Computed values

Crystal  Space group  Case  Functional  Remark  Result
monoclinic ZrO2  P21/c  Ni on Zr's site, net spin 2 μB at charge -2 and 1 μB at charge -3  DD-r²SCAN  the carrier changes its orbital on the way; one vibration describes it poorly; from an extrapolated curve; such barriers missed their lab check, and real ones can be far lower  ΔE_b for e⁻ capture (Marcus), initial charge state -2 0.34 eV
gas-phase oxidative addition Ir(EtCp)(CO) + CH3CH2I → Ir(C2H5)(EtCp)I(CO)  -  -  ωB97X-D3(BJ)  -  C–I distance in the product (broken bond) 3.27 Å; Mayer bond index for the cleaved C-I bond in the product 0.02; Ir-C distance in the product (new bond) 2.11 Å; Mayer bond index for the Ir-C bond formed in the product 0.89; Ir-I distance in the product (new bond) 2.63 Å; Mayer bond index for the Ir-I bond formed in the product 0.80
osmium monosilicide  Pm-3m, No. 221  freestanding 3.09-nm-thick (100)-oriented thin film, 21 atomic planes, both outermost planes Si, [011] transport at 300 K  RPBE on rescaled r²SCAN geometries  not checked against measurements; functionals differ widely on its moments  G_ball/W (ΔE_F = -0.2 eV) 21.5 G₀/nm; G_ball/W (ΔE_F = -0.1 eV) 20.8 G₀/nm; G_ball/W (ΔE_F = +0.1 eV) 18.9 G₀/nm; G_ball/W (ΔE_F = +0.2 eV) 18.3 G₀/nm
theta-alumina  C2/m, No. 12  complex of substitutional Mg on the Al site and substitutional Hf on the Al site, charge +1, spin 1/2, on the Al site with 6 O at a mean 1.93 Å and the Al site with 6 O at a mean 1.93 Å, about C1 symmetry, nucleus: O with 2 Al at 1.83 to 1.96 Å and 1 Mg at 2.08 Å, with the most spin  r²SCAN on HSE06 geometries  HSE06, which gave the structure, may spread the hole too far; in a test radical the isotropic part was over 25% off the all-electron value  ¹⁷O isotropic hyperfine coupling constant -70.0 MHz; A_dip(¹⁷O) (A∥ = A_iso + 2A_dip) -88.0 MHz
extra Ta atom in fluorosilicate glass (SiOF) with 7% F  -  defect charge +3, energetically preferred site of each cell, arithmetic mean over cells  r²SCAN  the glass is a bond-switching model  atoms-in-molecules (AIM) charge on Ta 2.76 e; total spin moment of the cell 0.7 Bohr magnetons
hydroxylated wurtzite ZnO(0001) (5.6 bridging OH/nm²)  -  surface Zn atom (bonded to 4 O; 1.3 Å below the adsorbate-free surface's top heavy atom; one of 3 alike) beside intact adsorbed Mo(CO)6, areal coverage of 0.92 per square nanometer  HSE06 ΔSCF on r²SCAN+rVV10 geometries  its lab check passed, but had no case like this; the slab has an unscreened polarization field; the slab's own field lowers the top's lines by roughly 0.2 eV against the substrate's; its calibration, in a metal, may not carry over; a bond of the surface opens  Zn 2p3/2 binding energy (referenced to the vacuum level of the adsorbate-free surface, calibrated to one measured line) 1024.49 eV
SiHI2 on Si-terminated CoSi2(111) with a preadsorbed CO density of 3.6 × 10¹⁴ cm⁻²  -  in-plane cell area 1.12 nm²  RPBE//rev-vdW-DF2  the same calculation in rev-vdW-DF2 missed its lab check on clean surfaces  formation energy referenced to gas-phase HI, SiH4 and H2 -1.14 eV
tin solute at the Σ7 CSL symmetric tilt boundary (321)[-111] in fcc iridium  -  substituted for the most compressed Ir atom, one solute atom per 0.83 nm² of grain boundary  r²SCAN  this method missed its lab check  solute segregation energy, referenced to a substitutional site in bulk Ir (negative values favour segregation) 0.23 eV
amorphous Ga2O3 (a-Ga2O3)  -  O atom (bonded to 3 Ga at 1.85 to 1.95 Å) (the 4th highest in coupling of 4 such), defect-free, melt-quenched sample 7  r²SCAN with semicore states  such values missed their lab check; a learned potential made the glass  ¹⁷O quadrupole coupling constant (C_Q) 5.29 MHz
hafnon (hafnium silicate)  -  complex of substitutional P on the Si site and substitutional N on the O site, net charge +1, electron spin 1/2, roughly Cs local symmetry  r²SCAN on HSE06 geometries  -  integrated spin density summed over all Hf sites -0.02 electrons; integrated spin density summed over all N sites 0.81 electrons; integrated spin density summed over all O sites 0.20 electrons; integrated spin density summed over all P sites 0.01 electrons; integrated spin density summed over all Si sites 0.00 electrons
a-InGaZnO (In:Ga:Zn = 1:4:1)  -  Ga atom (bonded to 4 O; 2.81 Å from the defect) at an O vacancy holding two H (charge +2; as one H on metal and a hydroxyl; the missing O was bonded to 3 Ga; nearest metals Ga at 1.5 Å, Zn at 2.9 Å, Ga at 3.0 Å, Ga at 3.0 Å and Ga at 3.0 Å)  LAK on r²SCAN geometries  such values missed their lab check; a learned potential made the glass; includes a lasting rearrangement of the glass  C_Q (e²qQ/h) of ⁷¹Ga 17.3 MHz
aluminum nitride  -  complex of substitutional Zn on the Al site and substitutional Be on the Al site, charge -1, spin 1/2, about Cs symmetry, nucleus: Zn with 4 N at 1.96 to 2.24 Å, part of the defect, 2.24 Å from the atom with the most spin  HSE06  the isotropic part lacks core polarization  ⁶⁷Zn principal hyperfine coupling constant (smallest in magnitude) -28.8 MHz; middle ⁶⁷Zn A-tensor principal value (ordered by magnitude) -53.8 MHz; ⁶⁷Zn HFC tensor eigenvalue of greatest magnitude -54.1 MHz
bare (0001)-oriented β-Si3N4 surface  -  band of the C-C stretch of CH3 bonded to C (mixed with the N-C stretch of CH3 bonded to N; the 2nd highest in wavenumber of 3 such; 2 modes per cell) at the reacting site after the step Hf(NEtMe)4 → Hf(NEtMe)3* + NEtMe*, in-plane cell area of 1.5 nm²  PBEsol  such values missed their lab check in r2SCAN+rVV10; the product may have lower forms  intensity-weighted harmonic frequency ΣI_iω_i/ΣI_i 984 cm⁻¹
isolated Ni adatom on an unsupported GaTe monolayer  -  -  rev-vdW-DF2  the same atoms are lower as another defect; not checked against measurements  binding energy of the free neutral atom to the sheet (positive if bound) 3.27 eV
single Cl atom inserted into amorphous Ta50N32O18  -  not ZPE-corrected, mean across cells  PBEsol on rescaled r²SCAN geometries  not checked against measurements; a cell of the glass isn't fully settled; the settled glass's own saddles weren't calculated, which makes the barrier unsure; an unconverged hop may be higher; leaves out a cell with no converged saddle; for H in metallic glasses such barriers are mostly above the measured ones; a learned potential made the glass  permeability activation energy E_Φ per atom referenced to Cl2(g) 2.92 eV
clean GaN(10-10) surface  -  surface N atom (bonded to 3 Ga, and to Si of the adsorbate; 0.2 Å above the adsorbate-free surface's top heavy atom) beside reacted SiCl4 (split into Cl3Si (on Ga and N) and Cl (on Ga)), areal coverage of 1.01 per square nanometer  PBEsol ΔSCF on r²SCAN+rVV10 geometries  its lab check passed, but had no case like this; other products may be lower  N 1s binding energy (referenced to the vacuum level of the adsorbate-free surface, calibrated to one measured line) 402.97 eV; N 1s binding energy shift relative to the substrate peak 0.89 eV
cobalt  Fm-3m, No. 225  P at an interstitial site, FM state, most stable position, P 6-fold coordinated to Co  RPBE  -  lowest of the three local vibrational mode energies of P (host atoms fixed) 53 meV; second-lowest of the three local vibrational mode energies of P (host atoms fixed) 53 meV; highest vibrational mode energy ħω of P (host atoms fixed) 53 meV
3C-silicon carbide  F-43m, No. 216  complex of a Si vacancy and substitutional B on the Si site, most favourable atomic arrangement for each defect charge  HSE06  the spin is unsure; the pair may not be bound; not checked against measurements  (-1/-2) charge transition level above the VBM at -1.5% hydrostatic volume change 1.845 eV; (-1/-2) charge transition level above the VBM at +1.5% hydrostatic volume change 1.861 eV; E_v-referenced -1/-2 charge-state transition energy at -2% biaxial strain in the (001) plane, most favourable orientation 1.754 eV; E_v-referenced -1/-2 charge-state transition energy at +2% biaxial strain in the (001) plane, most favourable orientation 1.714 eV; CTL (-1/-2) from the valence band edge at -1% strain, [110] uniaxial loading, most favourable orientation 1.768 eV; CTL (-1/-2) from the valence band edge at +1% strain, [110] uniaxial loading, most favourable orientation 1.800 eV
bare α-quartz SiO2(0001), closed by siloxane bridges  -  etch step (*O)2SiF2 + HF(g) + NH3(g) → (*O)SiF3 + *OH + NH3(g) (HF breaking the Si-O back bond, with NH3 as the proton's relay; once the site has reacted with 2 HF), 1.44 nm² cell  r²SCAN+rVV10  not checked against measurements; a better way to the gas may need less  desorption energy of the gas-phase product 0.82 eV
vacancy-compensated Be-doped Pca2₁ Hf0.5Zr0.5O2, Be on 3.12% of cation sites and vacancies on 1.56% of O sites  -  Zr16Hf15BeO63 SQS supercell, one configuration, matched to the polar phase's (111) plane at +2% biaxial strain, own lowest-energy orientation  r²SCAN+rVV10  -  volume per cation 34.27 Å3; average in-plane stress (positive = tensile, negative = compressive) 5.9 GPa
(2×1)-reconstructed Si(100) surface with one Si–OH and one Si–H per dimer, all Si–OH on the same side of the row  -  F atom (in a molecule with no bond to the surface; bonded to Cl; accepting an H bond from O; one of 2 alike) of intact adsorbed ClF3, areal coverage of 0.85 per square nanometer  PBEsol ΔSCF on r²SCAN+rVV10 geometries  the surface is metastable, as it has a lower form; at best metastable, as a reacted form is lower; less sure, as electrons probably drifted into a level that the hole pulls down  F 1s binding energy (referenced to the vacuum level of the adsorbate-free surface, calibrated to one measured line) 688.74 eV
fivefold site on the (01-12) surface of GaF3  -  reaction Ga* + 3 F* + 3 C2H6(g) → Ga vacancy + Ga(C2H5)3(g) + 3 HF(g) at a top Ga atom (originally bonded to 5 F), surface area of 2.01 nm² per cell  RPBE//r²SCAN+rVV10  r2SCAN+rVV10 missed its lab check on which materials etch  overall reaction energy per atom removed 5.44 eV
isolated slab of 6 cation layers cleaved from bulk rutile GeO2 (P42/mnm) along the (100) plane  -  5 adsorbed H2O per face in a 2×2 cell (51 Å²)  r²SCAN+rVV10  the same calculation in HSE06 missed its lab check; some molecules are loosely bound and turn easily; sensitive to the arrangement of H; the k-mesh can miss a band edge  IP (bulk VBM, average of both sides) 6.56 eV
hydroxylated m-HfO2(-111) with terminal and bridging OH coverages of 2.3 and 2.3 nm⁻²  -  Sn atom (in C4H12N2Sn; bonded to 2 N, and to 2 O of the surface) of the adsorbed product of the step O-H* + O-Sn(NMe2)3* → (O)2Sn(NMe2)2* + HNMe2 (earlier: Sn(NMe2)4 binds at O-H and loses NMe2 as HNMe2), areal coverage of 0.76 per square nanometer  PBEsol ΔSCF on r²SCAN+rVV10 geometries  its lab check passed, but had no case like this; its calibration, in a metal, may not carry over; the product may have lower forms  Sn 3d5/2 binding energy (referenced to the vacuum level of the adsorbate-free surface, calibrated to one measured line) 491.61 eV